First-principles data

When Au2SnY2(101) in P42/mnm, #136 (10.7 Å film) is calculated with r2SCAN meta-GGA, the average nearest-neighbor distance is 2.886 Å, the film thickness (nucleus to nucleus) is 9.245 Å and the minimum atomic pair distance r_min is 2.812 Å. When FeIr3 in Pm-3m, #221 is calculated with r2SCAN meta-GGA, the electronic density of states near the Fermi level (within about 0.4 eV) is 0.864 states/eV per atom and the spin polarization near the Fermi level is 24.09 %. We ran r2SCAN+D3(BJ) on a neutral N vacancy (site 2 of 7) in Sc4In2AlN7 in Imm2 (28-atom cell, from the pure elements) and found that its defect formation energy is 3.66 eV. We ran DFT (PBEsol) on Al3Nb2Ru(10-10) in P63/mmc, #194 (4.5 Å film) and found that its surface energy per unit area is 2.01 J m⁻². We ran HSE06 hybrid DFT on SnGeIn4Te8 in C2/m (remark: doubtful: the cells may differ in a second way, such as a distortion that only some of them made, so their differences needn't come from the stated change) and found that its calculated band-gap energy is 0.00 eV. We ran vdW-DF-cx on CIn5P4 in I4/m, #87 and found that its electronic density of states near the Fermi level (within about 0.4 eV) is 0.513 states/eV per atom. We ran DFT (PBEsol) on As2Nb3P(010) in Imm2, #44 (15.2 Å film) and found that its surface energy per unit area is 2.81 J m⁻². We ran r2SCAN+rVV10 on AlCoNiRh in I-4m2, #119 and found that its electronic density of states near the Fermi level (within about 0.4 eV) is 0.733 states/eV per atom, its spin polarization near the Fermi level is -58.03 % and its maximum local spin moment is 1.838 Bohr magnetons. We ran MS-PBEl on the neutral point defect Ag_Cu in AgCu4Sn in F-43m, #216 (24-atom cell, from the pure elements) (remark: doubtful: it includes the strain energy of another functional's geometry) and found that its defect formation energy is 0.45 eV. When HfO3Pb(11-20) in R-3, #148 (11.0 Å film) is calculated with HSE06 hybrid DFT, the electron affinity is 2.12 eV. We ran r2SCAN meta-GGA on Cd2MgTe3 in Cc, #9 and found that its V/N is 34.7 A^3/atom. When TlCO2H in Pnna is calculated with DFT (PBEsol), the calculated lowest direct bandgap is 3.285 eV. When IrLa3O7 in Cmcm, #63 is calculated with MACE-MPA-0 (machine-learned potential), the Voigt–Reuss–Hill shear modulus is 52.37 GPa, the Hill Young's modulus EH is 136.2 GPa, the ν_VRH is 0.301, the polycrystalline longitudinal sound velocity is 4.985 km s⁻¹, the transverse acoustic velocity vT in polycrystalline form is 2.660 km s⁻¹ and the Debye temperature derived from elastic moduli is 361.1 K. When the neutral point defect V_As (site 6 of 8) in ordered In0.75Al0.25As in R3m, #160 (48-atom cell) is calculated with DFT (PBEsol) (remark: doubtful: it relaxed to a cell whose proportions differ from the given one's by over 8%), the total magnetization of the cell is 0.333 Bohr magnetons and the maximum local spin moment is 0.036 Bohr magnetons. We ran rev-vdW-DF2 on AgRh17W6 in C2, #5 and found that its electronic density of states near the Fermi level (within about 0.4 eV) is 0.710 states/eV per atom. We ran AK13 on BiAsSe3 in R3m and found that its calculated maximum gap around the Fermi energy is 0.922 eV and its calculated E_LUMO − E_HOMO is 0.922 eV.